DFT results

Within DFT-HSE06, Ta3FePt in Cmme is found to have a density of states within about 0.4 eV of the Fermi level of 0.602 states/eV per atom, a spin polarisation near the Fermi level of -11.84 % and a largest spin moment on one atom of 3.060 μB.

Al7Cu6Co in P2/m, No. 10 (+1.5% biaxial strain in the (001) plane) was studied in DFT-HSE06 (remark: doubtful: the k-mesh, or the interpolation on it, may be too coarse), where its density of states within about 0.4 eV of the Fermi level equals 0.192 states/eV per atom.

Within DFT (LDA), CrAg2O2 in P-3m1, No. 164 (spins 120° spiral) is found to have a density of states within about 0.4 eV of the Fermi level of 0.503 states/eV per atom and a largest spin moment on one atom of 2.026 μB.

Within SCAN, MnCoC2 in Amm2 (at 6 GPa) is found to have a density of states within about 0.4 eV of the Fermi level of 0.418 states/eV per atom.

r-Al2Ti (+3% biaxial strain in the (001) plane) was studied in DFT-r2SCAN, where its density of states within about 0.4 eV of the Fermi level equals 0.429 states/eV per atom, its energy relative to the unstrained cell equals 20.01 meV/atom and its mean in-plane stress, positive in tension equals 6.466 GPa.

Within r2SCAN+rVV10, CdZnNi2Mg4Ba2 in P4mm, No. 99 (remark: doubtful) is found to have a density of states within about 0.4 eV of the Fermi level of 0.629 states/eV per atom.

Within SOGGA, WCeO4 in C2/c, No. 15 is found to have a density of states within about 0.4 eV of the Fermi level of 1.439 states/eV per atom, a spin polarisation near the Fermi level of 44.31 % and a largest spin moment on one atom of 0.583 μB.

Cu3Pb in R-3m was studied in MS-B86bl, where its density of states within about 0.4 eV of the Fermi level equals 0.309 states/eV per atom.